Calculated properties

When MgSc₂S₃ (space group I4/mmm, #139) is calculated with DFT (r2SCAN), the lowest plasma energy E_p over electric-field directions is 1.08 eV, the second-largest principal plasma energy ħω_p as a fraction of the largest is 1, the flat-surface solar absorptance is 47 %, the T_vis (daylight, 200 nm thick film) is 0.00 %, the plasmonic quality factor −ε_1/ε_2 at 555 nm is 0.11 and the R(555 nm) is 42 %.
When Ca₃PbSe₄ (space group Pmmm, #47) is calculated with DD-r2SCANH with spin-orbit coupling, the lowest direct band-to-band transition energy minus band gap in DD-r2SCANH is 0.00 eV.
When Ac₃Zn₂Si₄ (space group C2/m, #12) is calculated with r2SCAN+rVV10, the bulk elastic modulus is 81 GPa.
We ran r2SCAN, with independent particles on NiIr₃O₆ (space group P2/m, #10) and found that its thin-film extinction coefficient (k) at λ = 365 nm is 0.92 and its Re(ñ) of the film at 365 nm is 2.72.